{"compound": "tetragonal AuBr3Fr", "space_group": "#139", "method": "r²SCAN+rVV10", "electron effective mass in the ab plane [m_0]": 0.14}
{"compound": "rhombohedral Fe9Hf2Zr", "space_group": "#166", "method": "r2SCAN", "net magnetic moment μ [Bohr magnetons per atom]": 1.50}